DFT results

[r²SCAN] cubic silicon carbide (SiC) (space group No. 216), tensile loading in the [221] direction, uniaxial stress state: d(Si–C) of the most stretched bond at tensile strain ε = 12.5% = 2.089 angstrom, d(Si–C) of the most stretched bond at tensile strain ε = 15% = 2.149 angstrom, d(Si–C) of the most stretched bond at tensile strain ε = 17.5% = 2.234 angstrom, d(Si–C) of the most stretched bond at tensile strain ε = 18.1% = 2.255 angstrom, d(Si–C) of the most stretched bond at tensile strain ε = 18.8% = 2.284 angstrom, d(Si–C) of the most stretched bond at tensile strain ε = 20% = 2.341 angstrom